Calculated properties

The band of the bend of OH bonded to Hf and Si (one mode per cell) at the reacting site after the step O-HfCl3* + iPrOH → O-HfCl2(OiPr)* + HCl (earlier: HfCl4 binds at O-H and loses Cl as HCl) on hydroxylated α-cristobalite SiO2(101) (single silanols, 4.9 OH/nm²) (cell area 1.6 nm²) was studied in GGA-PBEsol (remark: such values missed their lab check in r2SCAN+rVV10; another conformer than in r2SCAN+rVV10; the product may have lower forms), where its harmonic vibrational frequency equals 1125 cm-1.